monoclinic HfO₂, O vacancy neighboring a H interstitial defect (V(O)–Hᵢ), on the O site with 3 Hf neighbours at a mean 2.08 Å, net spin 1 μB at charge +2 and 0 μB at charge +1, in a metastable form at charge +1 by r2SCAN (remark: one charge is never the lowest (negative U); the pair isn't bound at some charges; such barriers missed their lab check, and real ones can be far lower) -> classical electron capture barrier at charge +2 from the configuration coordinate diagram 0.06 eV, Eb (Marcus), electron capture, q = +2 0.04 eV
c-In₂O₃, O-site N neighboring a H interstitial defect (N(O)–Hᵢ), net spin 1 μB at charge +1 and 0 μB at charge 0, in a metastable form at charge 0 by HSE06 (remark: one charge is never the lowest (negative U); the host also self-traps holes; such barriers missed their lab check, and real ones can be far lower) -> classical hole capture barrier at charge 0 from the configuration coordinate diagram 0.15 eV, Marcus barrier for hole capture in charge state 0 0.06 eV